- ordered Hf0.25Zr0.75O2 (space group P-4m2): LDA+U theoretical band gap 3.98 eV